Computed values

r2SCAN+rVV10 gives CaPdBi$_3$ [Amm2] an interband part of Im ε(ω) at a photon energy of 3 eV of 10 and an interband part of Im ε(ω) at a photon energy of 5 eV of 6.1.

r²SCAN predicts that Sr$_8$Rh$_2$P [C2/m] has a 4d orbital population per Rh atom (occupied states) of 9.1, an occupied Rh 4d band centre relative to E$_F$ of -1.49 eV, a 3p orbital population per P atom (occupied states) of 4.9 and an occupied P 3p band centre relative to E$_F$ of -2.19 eV.

HSE06 predicts that Cs$_2$Ca$_2$Si$_3$O$_9$ [Pc] has a calculated lowest direct bandgap of 5.99 eV and a calculated band-gap energy (incl. SOC) of 5.99 eV.

HSE06 gives LiNiF4 [P21/c] a highest Ni on-site moment magnitude within atom-centered spheres of 0.90 μ_B.